Simulation summary

Crystal	Symmetry	Theory	Result
hexagonal KAuTe	P6₃/mmc, no. 194	r2SCAN+rVV10	5p orbital population per Te atom (occupied states) 4.8; occupied Te 5p band centre relative to E_F -3.18 eV
trigonal Rb₃Na₂GaF₉	P3̄m1, no. 164	DFT-r2SCAN	2p orbital population per F atom (occupied states) 5.7; occupied F 2p band centre relative to E_F -1.19 eV
triclinic C₁₀H₂₀N₆NiO₈S₂	P1̄, no. 2	r2SCAN+rVV10	2p orbital population per N atom (occupied states) 3.8; normalized first moment of the occupied N 2p projected density of states about the VBM -6.82 eV; 1s orbital population per H atom (occupied states) 0.5; normalized first moment of the occupied H 1s projected density of states about the VBM -7.22 eV; 3p orbital population per S atom (occupied states) 4.3; normalized first moment of the occupied S 3p projected density of states about the VBM -2.95 eV
triclinic Mg₂In₃Ga₄	P1̄, no. 2	DFT-r2SCAN	5s orbital population per In atom (occupied states) 1.2; occupied In 5s band centre relative to E_F -4.96 eV; 5p orbital population per In atom (occupied states) 1.9; occupied In 5p band centre relative to E_F -3.60 eV; 4s orbital population per Ga atom (occupied states) 1.2; occupied Ga 4s band centre relative to E_F -6.18 eV
tetragonal Na₂BaSnS₄	I4̄2m, no. 121	r2SCAN+rVV10	5p orbital population per Ba atom (occupied states) 6.0; normalized first moment of the occupied Ba 5p projected density of states about the VBM -11.97 eV; 5s orbital population per Sn atom (occupied states) 1.1; normalized first moment of the occupied Sn 5s projected density of states about the VBM -7.69 eV; 5p orbital population per Sn atom (occupied states) 2.0; 3p orbital population per S atom (occupied states) 5.0
RaZnOS	Cmcm	DFT-r2SCAN	3d orbital population per Zn atom (occupied states) 9.9; normalized first moment of the occupied Zn 3d projected density of states about the VBM -5.76 eV; 2p orbital population per O atom (occupied states) 5.4; normalized first moment of the occupied O 2p projected density of states about the VBM -2.08 eV; 3p orbital population per S atom (occupied states) 5.3; normalized first moment of the occupied S 3p projected density of states about the VBM -1.81 eV
monoclinic Ag₃In(AsO₄)₂	C2/m, no. 12	DFT-r2SCAN	4d orbital population per Ag atom (occupied states) 9.9; normalized first moment of the occupied Ag 4d projected density of states about the VBM -1.68 eV; 5s orbital population per In atom (occupied states) 0.5; normalized first moment of the occupied In 5s projected density of states about the VBM -6.82 eV; 5p orbital population per In atom (occupied states) 0.7; normalized first moment of the occupied In 5p projected density of states about the VBM -5.23 eV
triclinic MnCr₂VO₆	P1, no. 1	r2SCAN+U	2p orbital population per O atom (occupied states) 5.0; normalized first moment of the occupied O 2p projected density of states about the VBM -4.56 eV
orthorhombic La₅Co₂In	Immm, no. 71	DFT-r2SCAN	5d orbital population per La atom (occupied states) 2.3; occupied La 5d band centre relative to E_F -1.56 eV; 4f orbital population per La atom (occupied states) 0.2; occupied La 4f band centre relative to E_F -1.18 eV; 3d orbital population per Co atom (occupied states) 8.0; occupied Co 3d band centre relative to E_F -1.55 eV
monoclinic LiSr₂Al(CN₂)₄	C2/c, no. 15	DFT-r2SCAN	3p orbital population per Al atom (occupied states) 0.9; normalized first moment of the occupied Al 3p projected density of states about the VBM -5.61 eV; 2p orbital population per C atom (occupied states) 1.9; normalized first moment of the occupied C 2p projected density of states about the VBM -4.62 eV; 2p orbital population per N atom (occupied states) 4.1; normalized first moment of the occupied N 2p projected density of states about the VBM -3.15 eV
tetragonal LaMgAu₂Zn	I4̄m2, no. 119	DFT-r2SCAN	3d orbital population per Zn atom (occupied states) 10; occupied Zn 3d band centre relative to E_F -7.49 eV
KCuHgCl5	C2/c	r2SCAN+U+rVV10	3p orbital population per Cl atom (occupied states) 5.6; normalized first moment of the occupied Cl 3p projected density of states about the VBM -1.84 eV
cubic LaCu₃Rh₄O₁₂	Im3̄, no. 204	r2SCAN+U	4d orbital population per Rh atom (occupied states) 7.0; occupied Rh 4d band centre relative to E_F -3.31 eV; 2p orbital population per O atom (occupied states) 4.9; occupied O 2p band centre relative to E_F -4.12 eV
Ca3Ni2Al7	R-3m	DFT-r2SCAN	3d orbital population per Ni atom (occupied states) 9.0; occupied Ni 3d band centre relative to E_F -1.96 eV; 3p orbital population per Al atom (occupied states) 2.6; occupied Al 3p band centre relative to E_F -2.95 eV
monoclinic Ca₂VO₃(AsO₄)	Cm, no. 8	DFT-r2SCAN	2p orbital population per O atom (occupied states) 5.0; normalized first moment of the occupied O 2p projected density of states about the VBM -1.77 eV
Y4FeSn	P-1	DFT-r2SCAN	4d orbital population per Y atom (occupied states) 2.1; occupied Y 4d band centre relative to E_F -1.48 eV; 3d orbital population per Fe atom (occupied states) 6.7; occupied Fe 3d band centre relative to E_F -2.34 eV; 5s orbital population per Sn atom (occupied states) 1.4; occupied Sn 5s band centre relative to E_F -7.49 eV
triclinic Na₄SeO₅	P1̄, no. 2	DFT-r2SCAN	4p orbital population per Se atom (occupied states) 1.5; normalized first moment of the occupied Se 4p projected density of states about the VBM -5.91 eV; 2p orbital population per O atom (occupied states) 5.1; normalized first moment of the occupied O 2p projected density of states about the VBM -2.35 eV
tetragonal Mg₂PtIn	P4/mmm, no. 123	DFT-r2SCAN	5d orbital population per Pt atom (occupied states) 9.4; occupied Pt 5d band centre relative to E_F -3.59 eV; 5s orbital population per In atom (occupied states) 1.4; occupied In 5s band centre relative to E_F -5.51 eV; 5p orbital population per In atom (occupied states) 2.8; occupied In 5p band centre relative to E_F -3.05 eV
Hf2NbSn	P4/mmm	DFT-r2SCAN	5d orbital population per Hf atom (occupied states) 3.0; occupied Hf 5d band centre relative to E_F -1.69 eV; 4d orbital population per Nb atom (occupied states) 4.4; occupied Nb 4d band centre relative to E_F -1.30 eV; 5s orbital population per Sn atom (occupied states) 1.3; occupied Sn 5s band centre relative to E_F -8.07 eV
tetragonal GaAlTeO₆	P4₂nm, no. 102	DFT-r2SCAN	5s orbital population per Te atom (occupied states) 0.7; normalized first moment of the occupied Te 5s projected density of states about the VBM -10.24 eV; 5p orbital population per Te atom (occupied states) 1.3; normalized first moment of the occupied Te 5p projected density of states about the VBM -6.04 eV; 2p orbital population per O atom (occupied states) 5.0; normalized first moment of the occupied O 2p projected density of states about the VBM -3.12 eV
orthorhombic Y₂NiIr	Amm2, no. 38	DFT-r2SCAN	4d orbital population per Y atom (occupied states) 2.0; occupied Y 4d band centre relative to E_F -2.35 eV; 3d orbital population per Ni atom (occupied states) 8.9; occupied Ni 3d band centre relative to E_F -1.76 eV; 5d orbital population per Ir atom (occupied states) 8.2; occupied Ir 5d band centre relative to E_F -2.65 eV
monoclinic Sr₂N₂S	C2/c, no. 15	DFT-r2SCAN	2p orbital population per N atom (occupied states) 3.8; normalized first moment of the occupied N 2p projected density of states about the VBM -5.31 eV; 3p orbital population per S atom (occupied states) 5.4; normalized first moment of the occupied S 3p projected density of states about the VBM -2.75 eV
monoclinic Nb₂MoTe₆	C2/m, no. 12	r2SCAN+rVV10	4d orbital population per Nb atom (occupied states) 4.3; occupied Nb 4d band centre relative to E_F -2.54 eV; 4d orbital population per Mo atom (occupied states) 5.4; occupied Mo 4d band centre relative to E_F -2.28 eV; 5s orbital population per Te atom (occupied states) 1.8; occupied Te 5s band centre relative to E_F -11.36 eV
ScMn2Pd5	I4/mmm	DFT-r2SCAN	3d orbital population per Sc atom (occupied states) 1.7; occupied Sc 3d band centre relative to E_F -2.68 eV; 3d orbital population per Mn atom (occupied states) 5.4; occupied Mn 3d band centre relative to E_F -3.29 eV; 4d orbital population per Pd atom (occupied states) 9.4; occupied Pd 4d band centre relative to E_F -3.02 eV
cubic Ba₂GaUO₆	Fm3̄m, no. 225	r2SCAN+U	5p orbital population per Ba atom (occupied states) 5.9; normalized first moment of the occupied Ba 5p projected density of states about the VBM -11.64 eV; 4s orbital population per Ga atom (occupied states) 0.6; normalized first moment of the occupied Ga 4s projected density of states about the VBM -6.58 eV; 4p orbital population per Ga atom (occupied states) 0.8; normalized first moment of the occupied Ga 4p projected density of states about the VBM -4.25 eV
monoclinic PaSnI₆	C2/m, no. 12	r2SCAN+rVV10	5p orbital population per I atom (occupied states) 5.2; normalized first moment of the occupied I 5p projected density of states about the VBM -2.63 eV
Mg2Rh5B3	P4/mbm	DFT-r2SCAN	4d orbital population per Rh atom (occupied states) 8.3; occupied Rh 4d band centre relative to E_F -3.08 eV; 2p orbital population per B atom (occupied states) 2.5; occupied B 2p band centre relative to E_F -4.46 eV
tetragonal Nb₅Pd₄Si₄	I4/m, no. 87	DFT-r2SCAN	4d orbital population per Nb atom (occupied states) 4.3; occupied Nb 4d band centre relative to E_F -2.34 eV; 4d orbital population per Pd atom (occupied states) 9.2; occupied Pd 4d band centre relative to E_F -3.89 eV; 3p orbital population per Si atom (occupied states) 2.9; occupied Si 3p band centre relative to E_F -3.79 eV
K2Fe(SO4)2·6H2O	P21/c	r2SCAN+U	3p orbital population per S atom (occupied states) 1.2; normalized first moment of the occupied S 3p projected density of states about the VBM -7.60 eV; 2p orbital population per O atom (occupied states) 5.0; normalized first moment of the occupied O 2p projected density of states about the VBM -4.97 eV
orthorhombic K₂CuVSe₄	Fddd, no. 70	r2SCAN+rVV10	4p orbital population per Se atom (occupied states) 4.7; normalized first moment of the occupied Se 4p projected density of states about the VBM -2.40 eV
tetragonal Y₆RhZn	I4/mmm, no. 139	DFT-r2SCAN	4d orbital population per Y atom (occupied states) 2.1; occupied Y 4d band centre relative to E_F -1.33 eV; 4d orbital population per Rh atom (occupied states) 8.4; occupied Rh 4d band centre relative to E_F -2.47 eV; 3d orbital population per Zn atom (occupied states) 9.9; occupied Zn 3d band centre relative to E_F -7.40 eV
orthorhombic TiWB	Fmmm, no. 69	DFT-r2SCAN	3d orbital population per Ti atom (occupied states) 2.9; occupied Ti 3d band centre relative to E_F -2.00 eV; 5d orbital population per W atom (occupied states) 4.9; occupied W 5d band centre relative to E_F -2.95 eV; 2p orbital population per B atom (occupied states) 2.6; occupied B 2p band centre relative to E_F -3.61 eV